Task: estimate the HSE06 result for wurtzite ZnO co-doped with Na (4.17% of cation sites) and Sc (4.17% of cation sites) (stress-free, one quasi-random Zn44Na2Sc2O48 cell, single domain) (remark: the same calculation in r2SCAN+rVV10 missed its lab check).
Answer: piezoelectric charge coefficient (d33) 12.3 pm/V, piezoelectric charge coefficient (d31) -5.6 pm/V, piezoelectric charge coefficient (d15) -9.9 pm/V and d33,f (clamped film, along c) 6.42 pm/V

Q: What does PBEsol give for wurtzite AlN with Mg and Hf substituting for 25% and 25% of all cations, respectively, and confined to every second (0001) plane (stress-free, Al24Mg12Hf12N48 cell, single domain) (remark: the same calculation in r2SCAN+rVV10 missed its lab check)?
A: The piezoelectric charge coefficient (d33) is 23.9 pm/V, the piezoelectric charge coefficient (d31) is -8.9 pm/V, the piezoelectric charge coefficient (d15) is -5.0 pm/V and the d33,f (clamped film, along c) is 12.20 pm/V.

Task: estimate the HSE06 result for wurtzite-type GaN with scandium substituted on 41.7% of the cation sites (stress-free, one quasi-random Ga28Sc20N48 cell, single domain) (remark: the same calculation in r2SCAN+rVV10 missed its lab check).
Answer: piezoelectric charge coefficient (d33) 16.5 pm/V, piezoelectric charge coefficient (d31) -6.2 pm/V, piezoelectric charge coefficient (d15) -2.8 pm/V and d33,f (clamped film, along c) 8.95 pm/V

Q: What does PBEsol give for polar Pca2₁ Hf0.5Zr0.5O2 containing Ca on 9.38% of cation sites together with compensating O-site vacancies on 4.69% of O sites (stress-free, one quasi-random Zr15Hf14Ca3O61 cell, single domain, axis 1 the long one and 3 along the polarization as counted from fluorite) (remark: not checked against measurements; a more distorted form of the stress-free polar phase is lower; uncertain, as one strain is very soft)?
A: The piezoelectric charge coefficient (d33) is -1.7 pm/V, the piezoelectric charge coefficient (d31) is 7.5 pm/V, the piezoelectric charge coefficient (d32) is -7.3 pm/V, the piezoelectric charge coefficient (d15) is 3.2 pm/V and the piezoelectric charge coefficient (d24) is 10.8 pm/V.

Task: estimate the HSE06 result for polar Pca2₁ HfO2 containing Lu on 6.25% of cation sites together with compensating O-site vacancies on 1.56% of O sites (stress-free, one quasi-random Hf30Lu2O63 cell, single domain, axis 1 the long one and 3 along the polarization as counted from fluorite) (remark: not checked against measurements).
Answer: piezoelectric charge coefficient (d33) -1.5 pm/V, piezoelectric charge coefficient (d31) -3.3 pm/V, piezoelectric charge coefficient (d32) -1.6 pm/V, piezoelectric charge coefficient (d15) -3.2 pm/V, piezoelectric charge coefficient (d24) 5.6 pm/V and d33,f (clamped film, along c) -2.86 pm/V

Task: estimate the r2SCAN+rVV10 result for wurtzite-type ZnS (stress-free, single domain) (remark: not checked against measurements).
Answer: piezoelectric charge coefficient (d33) 2.2 pm/V, piezoelectric charge coefficient (d31) -1.4 pm/V, piezoelectric charge coefficient (d15) -4.5 pm/V and d33,f (clamped film, along c) 1.35 pm/V

Task: estimate the PBEsol result for wurtzite-type AlN with gallium substituted on 8.33% of the cation sites (stress-free, one quasi-random Al44Ga4N48 cell, single domain) (remark: the same calculation in r2SCAN+rVV10 missed its lab check).
Answer: piezoelectric charge coefficient (d33) 5.5 pm/V, piezoelectric charge coefficient (d31) -2.3 pm/V, piezoelectric charge coefficient (d15) -3.2 pm/V and d33,f (clamped film, along c) 4.13 pm/V

Task: estimate the r2SCAN+rVV10 result for GaN in the wurtzite structure with 4.17% of its cations and 4.17% of its nitrogen atoms removed to form compensating vacancies (stress-free, Ga46N46 cell, single domain) (remark: not checked against measurements).
Answer: piezoelectric charge coefficient (d33) 2.8 pm/V, piezoelectric charge coefficient (d31) -2.1 pm/V, piezoelectric charge coefficient (d15) -3.9 pm/V and d33,f (clamped film, along c) 1.74 pm/V

Q: What does PBEsol give for polar orthorhombic (Pca21) HfO2 with La on 3.12% of the cation sites, Al on 3.12% of the cation sites and compensating vacancies on 1.56% of the O sites (stress-free, one quasi-random Hf30LaAlO63 cell, single domain, axis 1 the long one and 3 along the polarization as counted from fluorite) (remark: not checked against measurements)?
A: The piezoelectric charge coefficient (d33) is -2.8 pm/V, the piezoelectric charge coefficient (d31) is -2.1 pm/V, the piezoelectric charge coefficient (d32) is -2.6 pm/V, the piezoelectric charge coefficient (d15) is -2.4 pm/V, the piezoelectric charge coefficient (d24) is 6.0 pm/V and the d33,f (clamped film, along c) is -4.30 pm/V.

Task: estimate the r2SCAN result for wurtzite AlN co-doped with Zn (8.33% of cation sites) and Zr (8.33% of cation sites) (stress-free, one quasi-random Al40Zn4Zr4N48 cell, single domain) (remark: the same calculation in r2SCAN+rVV10 missed its lab check).
Answer: piezoelectric charge coefficient (d33) 7.3 pm/V, piezoelectric charge coefficient (d31) -2.9 pm/V, piezoelectric charge coefficient (d15) -3.0 pm/V and d33,f (clamped film, along c) 5.26 pm/V

Task: estimate the PBEsol result for La,Si-codoped polar orthorhombic (Pca2_1) HfO2 with La on 6.25% and Si on 3.12% of the cation sites and compensating vacancies on 1.56% of the O sites (stress-free, one quasi-random Hf29La2SiO63 cell, single domain, axis 1 the long one and 3 along the polarization as counted from fluorite) (remark: not checked against measurements; a more distorted form of the stress-free polar phase is lower).
Answer: piezoelectric charge coefficient (d33) -1.9 pm/V, piezoelectric charge coefficient (d31) -2.1 pm/V, piezoelectric charge coefficient (d32) -1.6 pm/V, piezoelectric charge coefficient (d15) -1.0 pm/V, piezoelectric charge coefficient (d24) 10.1 pm/V and d33,f (clamped film, along c) -3.22 pm/V

Q: What does HSE06 give for polar Pca2₁ HfO2 containing Pr on 6.25% of cation sites together with compensating O-site vacancies on 1.56% of O sites (stress-free, one quasi-random Hf30Pr2O63 cell, single domain, axis 1 the long one and 3 along the polarization as counted from fluorite) (remark: not checked against measurements)?
A: The piezoelectric charge coefficient (d33) is -2.0 pm/V, the piezoelectric charge coefficient (d31) is -4.3 pm/V, the piezoelectric charge coefficient (d32) is -1.7 pm/V, the piezoelectric charge coefficient (d15) is -4.9 pm/V, the piezoelectric charge coefficient (d24) is 5.3 pm/V and the d33,f (clamped film, along c) is -3.64 pm/V.